compound	space group	method	result
tetragonal InGaS$_2$	I4/mcm, No. 140	r2SCAN	hole mass (in the ab plane) 0.38 m_e; hole mass (along c) 2.2 m_e
Y4Te3S	R-3m	r2SCAN+rVV10	resistivity times mean free path along worst axis 49.0 ×10⁻¹⁶ Ω m²
C2H6N8O4	P-1	r2SCAN+rVV10	mean Bader basin volume (C) 7.2 Å³; mean Bader basin volume (H) 4.0 Å³; mean Bader basin volume (O) 15.4 Å³; mean Bader basin volume (N) 11.1 Å³
Ca2IrCu3	R-3m	r2SCAN	states at Fermi level with spin-orbit coupling 0.34 per eV per atom; cohesive energy with spin-orbit coupling 3.97 eV/atom
MnAm6Si2S14	P3	HSE06	calculated least direct gap 0.83 eV
tetragonal Ca$_5$Pd$_2$Sb	I4/mcm, No. 140	r2SCAN	interband ε2 (3 eV) 8.3; interband ε2 (5 eV) 4.5
monoclinic C$_8$H$_8$BF$_2$LiN$_2$O$_4$	P2$_1$/m, No. 11	r2SCAN with spin–orbit coupling	valence spin splitting 0.00 meV; valence spin splitting coefficient α 0.00 eV Å; conduction spin splitting 0.00 meV; conduction spin splitting coefficient α 0.00 eV Å
monoclinic RbTl$_2$TaF$_8$	P2/m, No. 10	r2SCAN	calculated least direct gap 3.54 eV; calculated band gap with spin-orbit coupling 3.40 eV
monoclinic Zr$_2$Fe$_3$Ni$_4$	C2/m, No. 12	r2SCAN	field gradient Vzz (Zr) 4.69 ×10²¹ V/m²; field gradient's asymmetry (Zr) 0.06; quadrupole coupling size (Zr) 19.9 MHz; highest NQR line (Zr) 5.98 MHz; field gradient Vzz (Ni) -2.08 ×10²¹ V/m²; field gradient's asymmetry (Ni) 1
rhombohedral Y$_8$Si$_3$Te$_3$S	R$\bar{3}$m, No. 166	r2SCAN+rVV10	formation energy -1.32 eV/atom
Ti2Mn2CoRhGe2	P-4m2	r2SCAN	elastic constant (C11) 389 GPa; elastic constant (C12) 134 GPa; elastic constant (C13) 142 GPa; elastic constant (C33) 386 GPa; elastic constant (C44) 128 GPa; elastic constant (C66) 122 GPa
orthorhombic La$_4$Cu$_3$Al	Pmm2, No. 25	r2SCAN	electrons per atom (filled shells, La 5d) 2.3; band centre from the Fermi level (filled shells, La 5d) -1.59 eV; electrons per atom (filled shells, La 4f) 0.1; band centre from the Fermi level (filled shells, La 4f) -1.30 eV; electrons per atom (filled shells, Cu 3d) 9.7; band centre from the Fermi level (filled shells, Cu 3d) -3.22 eV